Calculated properties

We ran LDA on IrSi (space group Pm-3m, cubic) (in the unit cell of CoSi) and found that its density of states within about 0.2 eV of the Fermi level is 0.890 states/eV per atom, its mean Fermi velocity is 4.080 10⁵ m/s, its elastic constant C11 is 451.6 GPa, its elastic constant C12 is 920.0 GPa and its elastic constant C44 is 304.2 GPa.

When TiCo₂P₂ (space group I4/mmm, tetragonal) (in the unit cell of ZrCo₂P₂) is calculated with HSE06, the density of states within about 0.2 eV of the Fermi level is 0.252 states/eV per atom, the spin polarisation near the Fermi level is -16.03 % and the largest spin moment on one atom is 0.784 μB.

When Ti₅In₂ (space group C2/m, monoclinic) is calculated with PBEsol, the density of states within about 0.2 eV of the Fermi level is 1.051 states/eV per atom.

We ran MVS on Ta₂VWN₄ (space group P3m1, trigonal) (biaxially strained by -1.2% in the (0001) plane) and found that its density of states within about 0.2 eV of the Fermi level is 0.228 states/eV per atom.